Relaxed structures from a DFT study of interstitial H in amorphous In-Sn oxide (In:Sn = 5:1)

They can include metastable forms and reference structures, such as a clean host or a free molecule. Learned potentials proposed many of the starting structures, and made any amorphous part.

A periodic cell (HIn50O95Sn10, charge +1), relaxed in r2SCAN:
156
Lattice="12.693 0 0 0 12.693 0 0 0 12.693" pbc="T T T"
O 9.941 2.922 -0.001
In 10.22 6.418 0.032
In 1.005 6.707 0.037
O 4.431 9.847 0.034
Sn 3.693 0.82 0.142
In 12.023 3.345 0.248
In 3.418 4.645 0.239
O 3.17 6.966 0.259
O 11.831 7.665 0.292
O 5.729 4.751 0.626
In 2.571 10.405 0.629
O 8.7 5.333 0.803
O 2.313 12.458 1.015
O 3.839 2.63 1.127
O 9.934 9.742 1.068
O 5.345 0.255 1.218
O 0.557 10.082 1.177
O 0.131 1.806 1.347
In 5.955 2.663 1.308
O 7.121 10.386 1.399
In 0.064 12.422 1.37
Sn 6.949 6.232 1.494
O 7.907 2.266 1.644
O 8.21 7.823 1.931
In 8.91 11.605 1.952
In 9.257 3.774 2.141
O 11.427 4.153 2.19
O 3.005 5.023 2.234
O 0.998 6.989 2.2
O 10.862 12.159 2.34
In 3.367 7.022 2.51
O 2.885 9.126 2.473
O 5.534 7.185 2.795
In 9.966 8.672 2.896
O 7.448 5.02 3.044
In 0.695 8.981 3.072
In 6.943 9.022 3.134
O 10.361 6.611 3.247
In 12.679 2.543 3.284
In 3.571 3.373 3.286
In 5.571 0.024 3.396
O 5.454 2.211 3.408
In 12.299 5.873 3.402
O 0.748 12.153 3.374
O 7.594 12.595 3.365
O 2.033 2.152 3.689
O 8.675 10.15 3.707
O 3.775 11.736 3.719
O 11.556 9.474 3.979
O 8.938 3.373 4.305
Sn 3.542 9.731 4.307
In 11.628 11.859 4.313
O 0.414 4.282 4.42
In 2.293 0.301 4.485
In 6.771 3.525 4.522
O 5.523 9.693 4.472
O 11.615 1.389 4.576
O 4.717 4.632 4.583
In 8.817 5.951 4.564
O 3.507 7.531 4.766
O 7.564 7.698 4.802
O 1.626 9.901 4.761
O 0.325 7.292 4.886
In 5.592 6.673 5.047
In 8.092 11.77 5.225
O 10.059 12.018 5.615
In 10.021 2.081 5.656
O 7.152 5.258 5.738
O 5.878 12.065 5.673
O 3.619 1.641 6.013
In 11.718 8.581 6.039
O 10.004 7.072 6.097
O 10.935 3.977 6.236
In 1.913 6.936 6.28
O 12.332 10.861 6.281
O 8.109 1.021 6.367
In 4.04 3.765 6.404
Sn 0.276 4.152 6.42
O 3.606 10.069 6.391
O 6.033 2.92 6.463
O 2.218 4.833 6.458
Sn 5.628 10.172 6.53
O 1.805 12.501 6.471
O 7.649 10.252 6.724
Sn 1.564 10.522 6.737
O 5.829 8.112 6.841
H 8.072 2.879 6.946
In 8.272 8.153 6.857
In 5.572 0.946 6.957
O 0.647 2.365 7.259
O 0.944 8.624 7.294
O 12.576 5.802 7.508
In 10.747 11.552 7.515
O 10.485 1.199 7.629
O 4.84 5.476 7.609
In 10.292 5.488 7.598
O 10.502 9.411 7.576
Sn 2.414 1.305 7.721
O 8.482 3.199 7.775
In 6.779 4.59 7.801
O 8.23 6.124 8.037
O 2.756 6.959 8.315
Sn 8.561 1.173 8.401
O 3.482 2.926 8.391
O 4.024 0.295 8.546
In 4.766 7.594 8.52
O 5.495 10.465 8.545
O 6.658 0.68 8.802
O 1.882 10.757 8.752
In 11.975 1.907 8.885
O 9.043 11.896 8.941
In 3.225 4.959 9.039
O 8.297 8.678 8.952
O 11.049 3.921 9.077
In 7.466 10.568 9.226
O 10.711 6.74 9.332
O 11.714 12.298 9.323
O 5.988 3.48 9.39
In 1.623 8.493 9.427
O 1.328 0.998 9.495
O 1.321 4.182 9.496
In 10.493 8.769 9.58
In 12.426 5.569 9.745
In 3.854 11.121 9.762
In 5.127 1.667 9.975
In 7.978 6.874 10.016
O 3.714 8.862 10.024
O 5.85 6.862 10.138
O 9.271 1.605 10.321
Sn 0.63 11.575 10.279
O 12.648 9.566 10.358
In 9.849 3.762 10.746
O 8.132 4.9 10.717
O 1.075 6.891 10.675
Sn 1.528 2.756 10.826
In 10.147 12.226 10.929
O 12.309 2.274 11.035
O 4.024 4.872 10.98
O 10.047 10.158 11.039
In 6.124 4.507 11.169
O 6.984 10.17 11.208
O 3.297 2.017 11.263
O 2.297 11.207 11.282
O 4.785 12.517 11.281
O 9.211 7.701 11.473
O 11.423 5.047 11.697
In 4.708 7.97 11.757
O 6.319 2.322 11.866
O 12.115 11.897 12.005
In 8.292 1.662 12.358
O 1.365 4.173 12.41
In 11.623 9.719 12.459
In 8.155 9.076 12.645
In 5.969 11.306 12.616
O 8.742 12.374 12.56
O 6.517 7.493 12.664

A periodic cell (HIn50O95Sn10, charge +1), relaxed in HSE06:
156
Lattice="12.693 0 0 0 12.693 0 0 0 12.693" pbc="T T T"
Sn 3.724 0.835 0.126
In 1.01 7.009 0.071
In 12.029 3.318 0.229
In 3.345 4.628 0.223
O 3.136 7.026 0.267
O 11.766 7.7 0.279
O 5.755 4.748 0.637
In 2.586 10.443 0.606
O 8.721 5.381 0.834
O 2.321 12.487 0.98
O 3.875 2.634 1.111
O 9.898 9.719 1.064
O 0.595 10.035 1.14
O 5.342 0.234 1.207
In 5.982 2.692 1.315
O 0.01 1.775 1.393
O 7.104 10.384 1.397
In 0.055 12.418 1.38
Sn 6.942 6.238 1.502
O 7.932 2.307 1.66
O 8.18 7.829 1.944
In 8.912 11.57 1.953
In 9.268 3.823 2.147
O 11.423 4.171 2.167
O 3.018 5.046 2.21
O 0.976 7.048 2.228
O 10.876 12.071 2.344
In 3.377 7.044 2.507
O 2.91 9.153 2.475
O 5.522 7.188 2.797
In 9.959 8.655 2.895
O 7.421 5.038 3.047
In 0.71 9.034 3.077
In 6.944 9.028 3.148
In 12.634 2.549 3.299
In 3.56 3.38 3.258
O 10.344 6.615 3.306
In 5.584 0.04 3.379
O 5.461 2.225 3.392
In 12.281 5.897 3.412
O 0.737 12.155 3.384
O 7.594 12.563 3.361
O 2.011 2.172 3.664
O 8.675 10.13 3.69
O 3.791 11.77 3.736
O 11.566 9.436 3.97
O 8.934 3.479 4.329
Sn 3.561 9.757 4.302
In 11.613 11.875 4.323
O 0.327 4.278 4.426
In 2.29 0.325 4.468
In 6.747 3.556 4.52
O 5.529 9.713 4.473
O 11.52 1.395 4.554
O 4.693 4.623 4.571
In 8.805 5.927 4.595
O 3.519 7.543 4.763
O 7.547 7.681 4.801
O 1.653 9.893 4.761
O 0.306 7.258 4.944
In 5.584 6.679 5.019
In 8.104 11.777 5.229
O 10.066 11.86 5.637
In 10.006 2.169 5.684
O 7.103 5.276 5.749
O 5.906 12.081 5.694
O 3.603 1.662 5.994
In 11.734 8.591 6.038
O 9.973 7.082 6.136
O 8.191 1.026 6.325
O 10.931 4.009 6.282
In 1.937 6.947 6.274
O 12.37 10.859 6.27
O 6.022 2.912 6.446
In 4.019 3.79 6.395
Sn 0.271 4.184 6.426
O 2.197 4.857 6.364
O 3.625 10.107 6.375
Sn 5.638 10.188 6.533
O 1.822 12.515 6.452
O 7.647 10.223 6.7
Sn 1.587 10.537 6.732
O 5.804 8.123 6.842
In 8.218 8.119 6.842
In 5.518 0.956 6.949
H 7.974 2.8 6.969
O 0.642 2.398 7.253
O 1.011 8.633 7.29
In 10.785 11.525 7.527
O 10.506 1.181 7.628
O 4.837 5.455 7.638
In 10.318 5.529 7.636
O 12.579 5.782 7.569
O 10.614 9.404 7.625
Sn 2.406 1.328 7.698
O 8.43 3.146 7.761
In 6.765 4.563 7.807
O 8.224 6.08 8.057
O 3.451 2.958 8.329
O 2.754 6.907 8.333
Sn 8.584 1.136 8.377
O 4.024 0.331 8.536
In 4.746 7.574 8.502
O 5.516 10.508 8.543
O 6.667 0.718 8.744
O 1.886 10.78 8.739
In 11.975 1.912 8.872
O 8.319 8.654 8.918
O 9.037 11.873 8.927
O 11.046 3.912 9.085
In 3.271 4.928 9.101
In 7.482 10.525 9.231
O 11.731 12.273 9.332
O 5.929 3.493 9.419
O 10.737 6.723 9.39
In 1.633 8.464 9.411
O 1.334 1.007 9.455
O 1.365 4.176 9.563
In 10.501 8.743 9.584
In 3.846 11.134 9.735
In 12.457 5.534 9.788
In 5.181 1.628 9.988
In 7.953 6.864 10.004
O 3.702 8.866 9.993
O 5.85 6.936 10.122
O 9.26 1.575 10.307
Sn 0.625 11.522 10.28
O 0.006 9.541 10.378
In 9.838 3.733 10.721
O 8.132 4.899 10.74
O 1.073 6.9 10.718
Sn 1.528 2.665 10.804
In 10.153 12.224 10.911
O 12.296 2.228 11.003
O 4.069 4.949 11.033
O 10.091 10.159 11.003
O 3.339 1.991 11.226
In 6.145 4.463 11.214
O 7.03 10.187 11.222
O 2.31 11.242 11.26
O 4.81 12.503 11.273
O 9.161 7.703 11.464
O 11.436 5.015 11.689
In 4.693 7.962 11.733
O 6.366 2.303 11.887
O 12.127 11.873 12.014
In 8.331 1.65 12.397
O 1.405 3.908 12.423
In 11.582 9.754 12.477
In 10.215 6.394 12.63
In 5.955 11.279 12.611
O 8.815 12.386 12.58
O 9.937 2.942 12.662
O 6.477 7.49 12.683
In 8.112 9.038 12.677
O 4.417 9.841 12.689

A periodic cell (HIn50O95Sn10, charge -1), relaxed in r2SCAN:
156
Lattice="12.693 0 0 0 12.693 0 0 0 12.693" pbc="T T T"
In 0.813 6.815 0.033
Sn 3.693 0.883 0.132
In 11.928 3.302 0.113
O 9.469 12.609 0.122
In 3.303 4.644 0.261
O 3.051 7.043 0.286
O 11.661 7.783 0.319
In 2.598 10.421 0.574
O 5.713 4.757 0.729
O 8.729 5.465 0.838
O 2.276 12.494 0.91
O 9.863 9.762 1.038
O 3.882 2.668 1.142
O 0.576 10.094 1.148
O 5.311 0.309 1.217
O 12.555 1.736 1.315
In 6.015 2.67 1.303
O 7.118 10.453 1.374
In 0.049 12.382 1.37
Sn 6.927 6.249 1.526
O 7.996 2.315 1.609
O 8.156 7.867 1.933
In 8.98 11.608 1.95
In 9.257 3.883 2.113
O 11.394 4.145 2.111
O 0.924 7.034 2.19
O 2.933 5.053 2.259
O 10.961 11.957 2.442
In 3.355 7.051 2.476
O 2.893 9.158 2.453
O 5.517 7.211 2.807
In 9.976 8.655 2.838
In 0.69 9.023 3.028
O 7.446 5.031 3.056
In 6.954 9.071 3.141
In 12.616 2.53 3.212
In 3.598 3.394 3.259
O 10.332 6.609 3.287
O 7.63 12.62 3.336
In 5.6 0.026 3.358
O 5.506 2.22 3.407
In 12.268 5.878 3.365
O 0.8 12.193 3.381
O 2.006 2.2 3.576
O 8.698 10.148 3.697
O 3.792 11.759 3.698
O 11.562 9.401 3.977
O 8.99 3.467 4.295
Sn 3.554 9.748 4.285
In 2.338 0.379 4.449
O 0.229 4.238 4.4
In 11.699 11.888 4.381
O 4.761 4.64 4.542
O 5.534 9.745 4.452
O 11.591 1.411 4.583
In 6.818 3.5 4.554
In 8.849 5.904 4.611
O 1.633 9.884 4.739
O 3.522 7.555 4.756
O 7.575 7.672 4.792
O 0.325 7.22 4.912
In 5.614 6.658 5.044
In 8.122 11.808 5.2
O 10.075 11.991 5.63
In 10.006 2.151 5.66
O 5.915 12.108 5.656
O 7.186 5.229 5.762
O 3.592 1.649 5.914
In 11.743 8.545 6.012
O 10.027 7.055 6.13
O 2.187 4.814 6.219
O 8.145 1.127 6.289
In 1.941 6.91 6.266
O 12.345 10.848 6.268
In 4.029 3.812 6.357
O 10.897 3.998 6.35
Sn 0.254 4.165 6.397
O 3.631 10.123 6.362
O 1.775 12.523 6.418
O 6.004 2.921 6.476
Sn 5.661 10.211 6.511
O 7.676 10.248 6.637
Sn 1.581 10.535 6.697
O 5.829 8.149 6.804
In 8.284 8.159 6.815
In 5.506 0.962 6.943
O 0.638 2.394 7.277
O 1.006 8.624 7.261
O 4.909 5.485 7.53
O 12.625 5.788 7.547
In 10.735 11.515 7.516
O 10.494 1.239 7.603
O 10.562 9.369 7.568
Sn 2.404 1.307 7.671
In 10.342 5.547 7.692
In 6.858 4.468 7.8
O 8.249 6.119 8.057
O 3.451 2.94 8.245
Sn 8.546 1.215 8.314
O 2.763 6.851 8.303
O 8.492 3.247 8.4
In 4.728 7.592 8.437
O 4.024 0.315 8.483
O 5.551 10.545 8.516
O 1.901 10.783 8.692
O 6.637 0.763 8.753
O 9.016 11.906 8.81
In 11.959 1.918 8.877
O 8.334 8.703 8.88
In 3.482 4.865 9.144
O 11.163 3.975 9.206
In 7.511 10.573 9.265
O 11.758 12.298 9.26
O 5.68 3.669 9.444
In 1.643 8.479 9.377
O 1.397 0.955 9.475
O 10.804 6.719 9.455
O 1.498 4.192 9.597
In 10.526 8.761 9.583
In 3.862 11.129 9.717
In 12.57 5.541 9.792
O 3.709 8.884 9.932
In 5.218 1.669 10.032
In 7.873 6.971 9.977
O 5.793 6.966 10.082
Sn 0.649 11.523 10.226
O 9.289 1.436 10.29
In 9.45 3.622 10.315
O 12.622 9.544 10.257
O 1.135 6.961 10.69
Sn 1.553 2.638 10.804
O 8.066 5.072 10.818
In 10.261 12.289 10.907
O 12.323 2.157 10.983
O 10.035 10.233 10.957
O 4.062 5.164 11.127
O 3.418 2.115 11.231
O 6.944 10.025 11.171
O 2.294 11.078 11.222
O 4.672 12.534 11.241
In 6.106 4.585 11.278
O 9.174 7.76 11.41
In 4.638 7.958 11.725
O 6.382 2.449 11.844
H 7.216 0.01 11.851
O 11.945 5.291 11.958
O 12.211 11.848 11.955
In 8.355 1.575 12.355
O 9.847 3.176 12.361
O 1.44 3.756 12.488
In 10.214 6.333 12.455
In 11.55 9.786 12.45
In 6.03 11.392 12.513
O 6.455 7.434 12.646
In 8.077 9.026 12.681
O 4.471 9.878 12.677

A periodic cell (HIn50O95Sn10, charge -1), relaxed in HSE06:
156
Lattice="12.693 0 0 0 12.693 0 0 0 12.693" pbc="T T T"
In 0.818 6.829 0.016
Sn 3.713 0.883 0.132
In 11.921 3.294 0.117
O 9.473 12.584 0.129
In 3.302 4.631 0.236
O 3.044 7.05 0.255
O 11.682 7.796 0.265
In 2.598 10.446 0.547
O 5.75 4.755 0.703
O 8.755 5.482 0.847
O 2.288 12.505 0.896
O 3.907 2.671 1.129
O 9.857 9.726 1.051
O 5.305 0.298 1.222
O 0.597 10.111 1.158
O 12.534 1.741 1.338
In 6.036 2.684 1.299
O 7.122 10.442 1.367
In 0.056 12.396 1.382
Sn 6.935 6.252 1.512
O 8.016 2.347 1.615
O 8.144 7.861 1.947
In 8.991 11.579 1.956
In 9.255 3.915 2.143
O 11.38 4.137 2.121
O 2.985 5.073 2.223
O 0.904 7.038 2.19
In 3.371 7.072 2.434
O 2.907 9.165 2.441
O 10.979 11.908 2.442
O 5.511 7.203 2.794
In 9.961 8.64 2.863
O 7.431 5.045 3.049
In 0.696 9.027 3.013
In 6.952 9.08 3.136
In 12.608 2.527 3.233
In 3.602 3.41 3.235
O 10.321 6.6 3.32
O 7.627 12.585 3.341
In 5.609 0.046 3.351
O 5.516 2.24 3.39
In 12.258 5.885 3.383
O 0.779 12.291 3.406
O 2.012 2.235 3.592
O 8.694 10.134 3.687
O 3.804 11.792 3.713
O 11.575 9.343 3.97
O 8.963 3.528 4.332
Sn 3.556 9.773 4.264
O 0.192 4.239 4.416
O 5.527 9.751 4.438
In 11.685 11.935 4.39
In 2.354 0.412 4.457
O 11.5 1.433 4.556
In 6.791 3.534 4.553
O 4.733 4.641 4.55
In 8.825 5.906 4.63
O 3.526 7.569 4.738
O 1.641 9.9 4.709
O 7.553 7.67 4.787
In 5.602 6.673 4.997
O 0.308 7.185 4.957
In 8.124 11.813 5.214
O 10.074 11.893 5.641
In 9.992 2.212 5.697
O 5.927 12.116 5.676
O 7.136 5.255 5.765
O 3.592 1.667 5.926
In 11.751 8.549 6.012
O 2.177 4.848 6.217
In 1.975 6.939 6.235
O 9.99 7.074 6.154
O 12.368 10.871 6.247
O 8.195 1.119 6.287
O 3.631 10.149 6.329
In 4.02 3.829 6.364
O 10.894 4.026 6.376
Sn 0.251 4.202 6.41
O 1.798 12.542 6.416
O 6.001 2.915 6.458
Sn 5.651 10.214 6.502
O 7.656 10.219 6.617
Sn 1.591 10.555 6.68
O 5.797 8.149 6.801
In 8.223 8.126 6.811
In 5.486 0.968 6.95
O 1.052 8.641 7.234
O 0.63 2.425 7.262
In 10.761 11.503 7.524
O 10.51 1.231 7.617
O 4.906 5.451 7.603
O 12.597 5.78 7.593
O 10.66 9.374 7.609
Sn 2.396 1.334 7.67
In 10.341 5.57 7.709
In 6.851 4.429 7.806
O 8.235 6.084 8.064
O 3.412 2.98 8.22
Sn 8.558 1.18 8.313
O 2.771 6.854 8.286
O 8.488 3.206 8.391
In 4.733 7.568 8.443
O 4.018 0.349 8.492
O 5.547 10.556 8.504
O 6.646 0.745 8.725
O 1.901 10.807 8.673
O 9.016 11.874 8.796
In 11.972 1.929 8.878
O 8.349 8.682 8.86
In 3.434 4.87 9.145
O 11.146 3.965 9.226
In 7.509 10.541 9.245
O 11.761 12.281 9.277
O 1.377 0.996 9.443
O 5.716 3.584 9.447
In 1.65 8.457 9.353
O 10.782 6.708 9.491
O 1.481 4.189 9.63
In 10.546 8.749 9.588
In 3.849 11.139 9.697
In 12.547 5.522 9.815
O 3.697 8.888 9.918
In 7.879 6.951 9.972
In 5.252 1.619 10.051
O 5.803 7.02 10.095
O 12.658 9.523 10.238
Sn 0.635 11.479 10.219
O 9.272 1.397 10.293
In 9.427 3.591 10.299
O 1.124 6.947 10.671
Sn 1.555 2.624 10.809
O 8.045 5.046 10.798
In 10.26 12.269 10.911
O 12.333 2.157 10.99
O 10.081 10.213 10.958
O 4.079 5.11 11.107
O 3.408 2.072 11.225
O 6.983 10.048 11.171
O 2.293 11.11 11.202
O 4.684 12.521 11.242
In 6.109 4.521 11.264
O 9.14 7.741 11.424
In 4.646 7.99 11.717
H 7.22 0.018 11.886
O 6.399 2.417 11.867
O 11.954 5.291 11.989
O 12.218 11.826 11.961
O 9.854 3.163 12.327
In 8.387 1.568 12.385
In 10.228 6.344 12.448
O 1.453 3.729 12.491
In 11.542 9.802 12.485
In 6.047 11.393 12.511
O 6.431 7.466 12.678
In 8.065 9.013 12.69
O 4.463 9.897 12.66

A periodic cell (HIn50O95Sn10, charge -1), relaxed in r2SCAN:
156
Lattice="12.693 0 0 0 12.693 0 0 0 12.693" pbc="T T T"
In 12.081 3.321 0.02
In 8.032 8.942 0.014
O 4.395 9.726 0.025
Sn 3.727 0.853 0.113
In 0.775 6.841 0.129
In 3.304 4.601 0.286
O 2.987 6.954 0.376
O 11.598 7.791 0.419
In 2.569 10.406 0.601
O 5.736 4.668 0.805
O 8.747 5.437 0.856
O 9.806 9.799 0.994
O 2.367 12.483 1.034
O 3.962 2.615 1.12
O 0.541 10.097 1.109
O 5.394 0.237 1.17
O 12.504 1.719 1.281
In 0.023 12.381 1.348
In 6.119 2.609 1.362
O 7.032 10.332 1.437
Sn 6.926 6.165 1.593
O 8.148 2.326 1.687
O 8.132 7.806 1.95
In 8.848 11.562 1.916
O 11.674 4.255 1.967
In 9.436 3.944 2.128
O 2.919 4.976 2.292
O 0.93 7.068 2.283
O 10.815 12.078 2.354
O 2.896 9.153 2.513
In 3.311 6.995 2.555
In 10.031 8.652 2.73
O 5.499 7.123 2.839
In 0.7 9.085 3.047
In 12.679 2.639 3.135
O 7.485 4.865 3.091
In 6.896 8.92 3.221
In 3.611 3.308 3.254
O 10.382 6.712 3.262
O 0.767 11.993 3.318
In 5.495 12.63 3.264
O 5.468 2.11 3.385
O 7.482 12.403 3.432
O 2.011 2.103 3.471
In 12.251 5.861 3.453
O 8.694 10.008 3.691
O 11.551 9.48 3.944
O 3.767 11.75 3.915
O 9.957 4.092 4.129
In 11.639 11.87 4.295
Sn 3.556 9.646 4.384
In 2.195 0.326 4.456
O 11.805 1.407 4.548
O 0.332 4.24 4.484
O 5.545 9.889 4.459
In 6.716 3.426 4.6
O 4.754 4.502 4.6
In 8.903 5.891 4.582
O 3.517 7.491 4.794
O 7.484 7.537 4.842
O 1.632 9.832 4.802
O 8.298 2.116 4.941
O 0.288 7.22 5.005
In 8.211 11.505 5.16
In 5.543 6.514 5.283
In 10.264 2.395 5.482
H 7.945 1.412 5.57
O 10.075 12.088 5.58
O 7.274 5.075 5.786
O 3.473 1.604 5.948
In 11.686 8.589 6.004
O 9.996 7.085 6.164
O 12.311 10.838 6.242
In 4.039 3.639 6.446
O 2.278 4.793 6.37
In 1.892 6.905 6.387
O 1.728 12.46 6.442
Sn 0.371 4.156 6.49
O 3.558 9.917 6.495
O 7.654 0.372 6.588
O 5.951 2.679 6.6
O 11.054 3.956 6.601
Sn 5.591 10.381 6.579
O 7.645 10.177 6.689
O 5.799 8.205 6.801
Sn 1.531 10.484 6.752
In 5.529 0.595 6.907
In 8.156 8.071 6.851
O 0.653 2.372 7.421
O 4.956 5.403 7.37
O 0.911 8.614 7.359
O 10.322 1.264 7.492
In 10.726 11.574 7.48
O 0.036 5.823 7.594
O 10.52 9.443 7.569
Sn 2.396 1.205 7.707
In 10.409 5.635 7.717
In 6.863 4.399 7.782
O 8.261 6.065 8.109
O 2.879 6.961 8.334
Sn 8.44 1.106 8.355
O 8.398 3.126 8.434
O 4.008 0.18 8.5
O 3.454 2.812 8.453
In 4.68 8.051 8.515
O 5.456 10.263 8.681
In 11.766 1.974 8.834
O 1.837 10.783 8.755
O 8.29 8.668 8.912
O 9.022 11.853 8.9
O 6.59 0.632 8.99
In 3.653 5.013 9.133
O 11.708 12.389 9.234
O 11.134 4.066 9.254
In 7.465 10.544 9.278
In 1.559 8.543 9.447
O 1.496 0.847 9.545
O 5.649 3.772 9.49
O 10.886 6.785 9.456
In 10.465 8.783 9.547
O 1.647 4.352 9.593
In 12.636 5.588 9.828
In 3.792 11.133 9.838
In 5.09 1.731 9.866
In 7.775 6.945 10.006
O 5.704 7.081 10.004
O 3.551 8.945 10.135
O 9.35 1.444 10.304
In 9.409 3.645 10.27
O 12.576 9.64 10.341
Sn 0.592 11.636 10.252
Sn 1.664 2.665 10.615
O 12.415 2.251 10.842
O 8.038 5.053 10.85
O 1.12 7.049 10.781
In 10.109 12.214 10.89
O 9.987 10.173 10.976
O 3.49 2.09 11.22
O 4.146 5.277 11.209
O 7.013 10.128 11.248
O 2.218 11.245 11.317
O 4.755 12.462 11.309
In 6.134 4.493 11.388
O 9.131 7.7 11.416
In 4.538 7.756 11.769
O 6.511 2.38 11.904
O 12.011 5.344 11.951
O 12.052 11.923 11.966
O 9.972 3.251 12.326
In 8.506 1.737 12.406
O 1.532 3.653 12.391
In 11.537 9.764 12.408
In 10.226 6.305 12.452
O 6.429 7.301 12.635
In 5.909 11.211 12.607
O 8.768 12.421 12.602

A periodic cell (HIn50O95Sn10, charge -1), relaxed in HSE06:
156
Lattice="12.693 0 0 0 12.693 0 0 0 12.693" pbc="T T T"
In 12.075 3.316 0.025
In 8.032 8.936 0.029
O 4.369 9.726 0.029
Sn 3.763 0.855 0.101
In 0.784 6.848 0.106
In 3.299 4.591 0.258
O 2.984 6.949 0.349
O 11.629 7.803 0.361
In 2.556 10.438 0.582
O 5.772 4.686 0.783
O 8.779 5.466 0.87
O 9.814 9.773 1.006
O 2.381 12.503 0.994
O 3.997 2.62 1.093
O 0.552 10.117 1.131
O 5.396 0.211 1.161
O 12.493 1.723 1.293
In 6.152 2.652 1.362
O 7.04 10.333 1.432
In 0.011 12.392 1.36
Sn 6.935 6.178 1.588
O 8.174 2.362 1.697
In 8.859 11.544 1.922
O 11.659 4.239 1.987
O 8.127 7.809 1.974
In 9.438 3.978 2.151
O 2.969 4.988 2.258
O 0.918 7.059 2.273
O 10.826 12.041 2.372
In 3.333 7.002 2.529
O 2.901 9.141 2.513
O 5.5 7.123 2.833
In 10.023 8.663 2.761
In 0.707 9.063 3.042
In 12.68 2.63 3.148
O 7.47 4.882 3.088
In 3.622 3.317 3.223
In 6.892 8.92 3.227
In 5.513 12.65 3.243
O 10.387 6.729 3.289
O 0.759 12.083 3.334
O 5.481 2.127 3.358
O 7.486 12.386 3.44
O 2.021 2.131 3.483
In 12.245 5.866 3.463
O 8.683 10.006 3.694
O 11.571 9.458 3.945
O 3.795 11.766 3.903
O 9.915 4.129 4.151
In 11.648 11.898 4.31
Sn 3.557 9.647 4.373
In 2.233 0.345 4.454
O 11.735 1.434 4.533
O 0.294 4.239 4.498
O 5.534 9.864 4.464
In 6.704 3.437 4.601
O 4.736 4.492 4.601
In 8.882 5.913 4.59
O 3.518 7.489 4.79
O 1.64 9.851 4.776
O 7.462 7.532 4.851
O 8.285 2.142 4.971
O 0.284 7.205 5.032
In 8.215 11.503 5.171
In 5.528 6.511 5.276
In 10.244 2.445 5.493
H 7.945 1.43 5.59
O 10.086 12.02 5.598
O 7.239 5.083 5.786
O 3.44 1.619 5.952
In 11.697 8.596 6.007
O 9.973 7.103 6.185
O 12.327 10.837 6.243
In 4.021 3.633 6.438
O 2.26 4.798 6.371
In 1.908 6.905 6.384
O 1.736 12.461 6.428
Sn 0.357 4.17 6.499
O 3.558 9.934 6.467
O 7.676 0.372 6.59
O 5.927 2.662 6.578
O 11.045 3.979 6.614
Sn 5.586 10.377 6.576
O 7.63 10.151 6.666
Sn 1.541 10.489 6.736
O 5.779 8.192 6.815
In 5.553 0.577 6.909
In 8.119 8.051 6.856
O 0.951 8.616 7.345
O 0.639 2.387 7.421
O 4.941 5.364 7.388
O 10.32 1.263 7.506
In 10.739 11.561 7.494
O 0.023 5.813 7.619
O 10.585 9.445 7.603
Sn 2.378 1.206 7.695
In 10.403 5.652 7.727
In 6.85 4.371 7.773
O 8.245 6.046 8.11
O 2.897 6.955 8.33
Sn 8.44 1.09 8.363
O 3.435 2.808 8.442
O 8.381 3.104 8.432
O 3.99 0.183 8.489
In 4.683 8.046 8.534
O 5.461 10.264 8.679
O 1.833 10.79 8.737
In 11.761 1.98 8.834
O 8.301 8.652 8.905
O 9.004 11.835 8.905
O 6.571 0.659 8.96
In 3.636 4.997 9.129
O 11.704 12.379 9.244
O 11.115 4.062 9.262
In 7.465 10.511 9.287
In 1.563 8.538 9.437
O 1.479 0.853 9.528
O 5.65 3.737 9.485
O 10.873 6.777 9.473
O 1.646 4.34 9.618
In 10.476 8.774 9.555
In 5.039 1.726 9.802
In 12.625 5.57 9.833
In 3.779 11.138 9.822
In 7.781 6.928 10.002
O 5.718 7.124 10.034
O 3.546 8.95 10.125
Sn 0.587 11.62 10.242
O 9.334 1.424 10.303
In 9.389 3.627 10.257
O 12.597 9.638 10.339
Sn 1.657 2.648 10.617
O 12.415 2.257 10.836
O 8.021 5.037 10.837
O 1.103 7.043 10.755
In 10.11 12.205 10.89
O 10.018 10.166 10.974
O 3.481 2.057 11.2
O 4.16 5.235 11.192
O 7.048 10.155 11.267
O 2.21 11.239 11.293
O 4.75 12.437 11.309
In 6.137 4.441 11.376
O 9.105 7.686 11.428
In 4.547 7.774 11.779
O 6.552 2.376 11.946
O 12.021 5.341 11.968
O 12.063 11.912 11.968
O 9.98 3.249 12.292
In 8.538 1.739 12.433
O 1.537 3.623 12.393
In 10.244 6.321 12.445
In 11.543 9.78 12.418
In 5.889 11.184 12.611
O 8.847 12.443 12.635
O 6.416 7.347 12.676
